Simulation summary

* WAl₁₂ (space group Im-3, No. 204), neutral Al self-interstitial, 26-atom supercell, Al-rich conditions: PET-OMAD-S (machine-learned potential) formation energy E_f 2.07 eV
* TiAl (space group Pmmm), Zn substituting for Ti (next to 5 Al and 7 Ti), 16.7% Zn: PBE a-axis length 3.040 angstrom, b lattice parameter 3.832 angstrom, cell length c 8.544 angstrom, mean dopant–neighbour distance over the 12 closest atoms 2.870 angstrom, lattice volume change on a per-atom basis -1.175 %
* diamond cubic Si (space group Fd-3m, No. 227), (001) slab, H-capped slab of thickness 5.4 Å: AM05 surface energy γ relative to the bulk crystal and gas-phase H₂ 0.460 J/m²
* Pt₂Si₃ (space group P6₃/mmc, No. 194), neutral Si-site vacancy (4-fold site), 30-atom supercell, Si-rich conditions: PBE formation energy E_f 0.74 eV
* PtPdGeSi (space group Pmn2₁, No. 31), (100) slab, 3.6 Å slab: r2SCAN (remark: doubtful) vacuum work function 4.95 eV
* Hf₂ZrC₃ (space group P-3m1, No. 164), (10-10) slab, 8.5 Å slab: PBEsol E_surf 4.22 J/m²
* Ge₂PbC₃ (space group P3m1, No. 156), B incorporated on the Ge sublattice (site 2 of 2), 1/8 substitution: WC density of states within about 0.4 eV of the Fermi energy 0.104 states/eV per atom
* Mg₃Br₄Cl₂, two-dimensional (2D) nanosheet: r2SCAN+D3(BJ) (remark: doubtful: it includes the strain energy of another functional's geometry) formation energy from the elements -1.97 eV per atom